Simulation summary

## trigonal Na3InCl6, (0001) face, 6.2 Å film
GW (G₀W₀@PBE) results
calculated smallest valence-to-conduction band gap at the same k-point: 7.609 eV